Q: What does vdW-DF-cx give for Cu7Si (Fm-3m) (remark: without LO-TO splitting)?
A: The top zone-centre optical mode is 300 cm-1.

Q: What does DFT-PBEsol give for orthorhombic LiIO$_3$ (Pmn2$_1$, orthorhombic)?
A: The hole effective mass (harmonic mean over directions) is 1.634 mₑ and the median optical transition energy is 6.445 eV.

Task: estimate the DFT (r2SCAN) result for monoclinic ZrRu$_2$TaN$_4$ (P2/m, monoclinic).
Answer: cell volume per atom 10 Å³/atom

Task: estimate the DFT (r2SCAN) result for tetragonal ZrNbSn (I4/mmm, tetragonal).
Answer: formation enthalpy -0.5 eV/atom

Q: What does GAM give for tetragonal CdHg$_2$ZnTe$_4$ (P$\bar{4}$m2, tetragonal) (biaxial ε$_∥$ = +2%, (110) plane)?
A: The strain energy is 2.677 meV per atom and the ⟨σ$_∥$⟩ (tension positive) is 0.669 GPa.

Q: What does hybrid DFT (HSE06) give for monoclinic Li$_2$LaInTe$_4$ (P2/m, monoclinic)?
A: The calculated min. direct gap is 0.645 eV.

Q: What does DFT (r2SCAN) give for orthorhombic Ca$_2$Ag$_2$Al (Immm, orthorhombic)?
A: The lowest ω$_{opt}$(Γ) (< 0 if imaginary) is 86.79 cm-1.

Task: estimate the DFT (r2SCAN) result for tetragonal CdHgSe$_2$ (I$\bar{4}$2d, tetragonal).
Answer: K$_0$ 51 GPa

Task: estimate the PET-OMat-S (machine-learned potential) result for rhombohedral AuSn$_2$ (R$\bar{3}$m, rhombohedral) (+2.25% shear, axes [11$\bar{2}$0] and [0001]) (remark: doubtful: this method may have relaxed the cell to another structure than the given one).
Answer: lowest ω$_{opt}$(Γ) (< 0 if imaginary) 89.01 cm-1

Q: What does DFT-PBEsol give for monoclinic Lu$_2$C$_3$N$_6$ (C2/m, monoclinic) (remark: doubtful)?
A: The hole effective mass (harmonic mean over directions) is 1.335 mₑ.

Q: What does hybrid DFT (HSE06) give for tetragonal MgSeO$_4$ (I$\bar{4}$, tetragonal)?
A: The lattice constant a is 5.428 Å, the c is 7.840 Å, the theoretical density is 2.405 g/cm^3 and the average nearest-neighbor distance ⟨d$_{NN}$⟩ is 1.682 Å.

Q: What does MS1 give for Ba3NF3 (P21/m)?
A: The calculated min. direct gap is 2.052 eV.